Computed values

niobium dioxyfluoride (#38)
functional: r2SCAN+rVV10
calculated density: 3.89 g cm⁻³
formation energy with respect to competing phases: 108 meV per atom
energy of cohesion: 6.31 eV atom⁻¹
lab value: NbO2F (cubic, Pm-3m): density 4 g/cm³ (298 K)

BMn<sub>3</sub>Rh (#99)
functional: DFT-PBE
calculated density: 7.77 g cm⁻³
formation energy with respect to competing phases: 406 meV per atom
energy of cohesion: 4.67 eV atom⁻¹
density of states at the Fermi energy: 0.75 per eV per atom

chromous chloride (#140)
functional: r2SCAN+U+rVV10
calculated density: 2.89 g cm⁻³
lab value: CrCl2 (Pnnm): density 2878 kg/m³ (298 K)

CoGeMnTi (#131)
functional: DFT-r2SCAN
calculated density: 7.53 g cm⁻³
formation energy with respect to competing phases: 148 meV per atom
energy of cohesion: 4.47 eV atom⁻¹
density of states at the Fermi energy: 0.34 per eV per atom